tetragonal NiZn2Si (nickel zinc silicide) (No. 119) was studied in PET-OMat-S (machine-learned potential), where its GH equals 19.38 GPa, its Hill-averaged Young's modulus equals 55.04 GPa, its elastic constant C11 equals 179.0 GPa, its elastic constant C12 equals 88.87 GPa, its elastic constant C13 equals 79.57 GPa and its elastic constant C33 equals 178.1 GPa.